DFT results

(NH4)2SnCl6 [Fm-3m]
functional: r2SCAN+rVV10
energy above hull: 0.0 meV/atom
cohesive energy: 3.23 eV/atom
density: 2.50 g/cm³
formation energy with spin-orbit coupling: -0.897 eV/atom
expt.: density 2.4 g/cm³ (cubic, single crystal, 292 K), formation enthalpy -1237 kJ/mol (single crystal, 298 K)